{"formula": "the gas-phase dissociative electron attachment e⁻ + CH2 → CH + H⁻", "xc": "ωB97M-V//ωB97X-D3(BJ)", "remark": "not checked against measurements", "thermochemical threshold energy at 0 K [eV]": 3.53}
{"formula": "the gas-phase dissociative electron attachment e⁻ + MoHCl2 → MoHCl⁻ + Cl", "xc": "ωB97M-V//ωB97X-D3(BJ)", "remark": "not checked against measurements", "thermochemical threshold energy at 0 K [eV]": 2.19}
{"formula": "gas-phase dissociative ionization e⁻ + AlCl(OiPr) → AlCl⁺ + OiPr + 2 e⁻", "xc": "B2GP-PLYP-D3(BJ)//ωB97X-D3(BJ)", "remark": "not checked against measurements", "thermochemical threshold energy at 0 K [eV]": 12.09}
{"formula": "gas-phase dissociative electron attachment e⁻ + VO(OMe) → VO + OCH3⁻", "xc": "CCSD(T)//ωB97X-D3(BJ)", "remark": "not checked against measurements; some of this molecule's thresholds have a large triples correction", "thermochemical threshold energy at 0 K [eV]": 2.56}
{"formula": "the gas-phase dissociative ionization e⁻ + CF2=CH → CF2C + H⁺ + 2 e⁻", "case": "parent molecule: 2,2-difluorovinyl radical", "xc": "r2SCAN-D4//ωB97X-D3(BJ)", "remark": "not checked against measurements", "thermochemical threshold energy at 0 K [eV]": 18.32}
{"formula": "gas-phase dissociative electron attachment e⁻ + InH2(tBu) → InH2 + tBu⁻", "xc": "ωB97M-V//ωB97X-D3(BJ)", "remark": "not checked against measurements", "thermochemical threshold energy at 0 K [eV]": 2.35}
{"formula": "gas-phase dissociative electron attachment e⁻ + SnMe3(NCO) → SnMe3⁻ + NCO", "xc": "ωB97M-V//ωB97X-D3(BJ)", "remark": "not checked against measurements", "thermochemical threshold energy at 0 K [eV]": 2.62}
{"formula": "gas-phase dissociative electron attachment e⁻ + InCpMe2 → InMe2 + Cp⁻", "xc": "PBE0-D3(BJ)//ωB97X-D3(BJ)", "remark": "not checked against measurements", "thermochemical threshold energy at 0 K [eV]": 0.79}
{"formula": "gas-phase DEA reaction AlHFCl + e⁻ → AlHF⁻ + Cl", "xc": "r2SCAN-D4//ωB97X-D3(BJ)", "remark": "not checked against measurements", "thermochemical threshold energy at 0 K [eV]": 3.87}
{"formula": "CH₃CFCH₃ + H⁺ + 2e⁻ channel in the electron ionization of gas-phase CH₃CHFCH₃", "case": "parent molecule: 2-fluoropropane", "xc": "r2SCAN-D4//ωB97X-D3(BJ)", "thermochemical threshold energy at 0 K [eV]": 17.47}
{"formula": "gas-phase ion-pair formation e⁻ + nPr → CH3CH2CH⁺ (rearranged) + H⁻ + e⁻", "case": "parent molecule: propyl radical", "xc": "CCSD(T)//ωB97X-D3(BJ)", "remark": "not checked against measurements", "thermochemical threshold energy at 0 K [eV]": 10.34}
{"formula": "gas-phase dissociative electron attachment e⁻ + Ta(OMe)5 → Ta(OMe)4⁻ + OCH3", "xc": "ωB97M-V//ωB97X-D3(BJ)", "remark": "not checked against measurements", "thermochemical threshold energy at 0 K [eV]": 3.65}
{"formula": "OsF(g) + e⁻ → Os(g) + F⁻(g)", "xc": "PBE0-D3(BJ)//ωB97X-D3(BJ)", "remark": "not checked against measurements; includes a large, rough spin-orbit shift", "thermochemical threshold energy at 0 K [eV]": 1.22}
{"formula": "WCl₄(NH₂) + Cl⁺ + 2e⁻ channel in the electron ionization of gas-phase WCl₅(NH₂)", "xc": "r2SCAN-D4//ωB97X-D3(BJ)", "remark": "not checked against measurements", "thermochemical threshold energy at 0 K [eV]": 15.23}
{"formula": "gas-phase dissociative electron attachment e⁻ + Mo(C4H6) → Mo⁻ + 1,3-C4H6", "case": "ligand: butadiene", "xc": "B2GP-PLYP-D3(BJ)//ωB97X-D3(BJ)", "remark": "not checked against measurements; a ground state's spin is unsure", "thermochemical threshold energy at 0 K [eV]": 0.85}
{"formula": "gas-phase dissociative ionization e⁻ + SiI(OMe) → SiI + OCH3⁺ (rearranged) + 2 e⁻", "xc": "PBE0-D3(BJ)//ωB97X-D3(BJ)", "remark": "not checked against measurements", "thermochemical threshold energy at 0 K [eV]": 11.79}
{"formula": "gas-phase dissociative ionization e⁻ + MoCl4(OiPr) → MoCl3(OiPr)⁺ + Cl + 2 e⁻", "xc": "r2SCAN-D4//ωB97X-D3(BJ)", "remark": "not checked against measurements", "thermochemical threshold energy at 0 K [eV]": 10.26}
{"formula": "the gas-phase ion-pair formation e⁻ + Co(CO)(NO)(PH3) → Co(CO)(PH3)⁺ + NO⁻ + e⁻", "xc": "B2GP-PLYP-D3(BJ)//ωB97X-D3(BJ)", "remark": "not checked against measurements", "thermochemical threshold energy at 0 K [eV]": 7.56}
{"formula": "gas-phase dissociative electron attachment e⁻ + ZrCl4(OMe2) → ZrCl3(OMe2)⁻ + Cl", "xc": "ωB97M-V//ωB97X-D3(BJ)", "remark": "not checked against measurements; a ground state's spin is unsure; spin-contaminated", "thermochemical threshold energy at 0 K [eV]": 3.89}
{"formula": "gas-phase dissociative electron attachment e⁻ + pyrrolidine → C4H8N⁻ (SMILES [CH]1CCCN1) + H", "xc": "B2GP-PLYP-D3(BJ)//ωB97X-D3(BJ)", "remark": "not checked against measurements", "thermochemical threshold energy at 0 K [eV]": 4.13}
{"formula": "the gas-phase dissociative ionization e⁻ + OsI4 → OsI3 + I⁺ + 2 e⁻", "xc": "r2SCAN-D4//ωB97X-D3(BJ)", "remark": "not checked against measurements; includes a large, rough spin-orbit shift", "thermochemical threshold energy at 0 K [eV]": 12.69}
{"formula": "SiH₃O⁻ formation from gaseous SiCl(OSiH₃) by electron-induced ion-pair dissociation, leaving SiCl⁺", "xc": "ωB97M-V//ωB97X-D3(BJ)", "remark": "not checked against measurements", "thermochemical threshold energy at 0 K [eV]": 9.47}
{"formula": "the gas-phase dissociative ionization e⁻ + InMe2(OCH2CF3) → InMe2⁺ + OCH2CF3 + 2 e⁻", "xc": "B2GP-PLYP-D3(BJ)//ωB97X-D3(BJ)", "remark": "not checked against measurements", "thermochemical threshold energy at 0 K [eV]": 9.54}
{"formula": "gas-phase dissociative ionization e⁻ + OsMe4 → OsMe3 + CH3⁺ + 2 e⁻", "xc": "PBE0-D3(BJ)//ωB97X-D3(BJ)", "remark": "not checked against measurements", "thermochemical threshold energy at 0 K [eV]": 12.94}